Computed values

| Crystal | Symmetry | Method | Mean distance d_avg of the 3 nearest atoms from the O site [Å] |
|---|---|---|---|
| As2SeOBr2 | Pm, No. 6 | HSE06+D3 | 2.058 |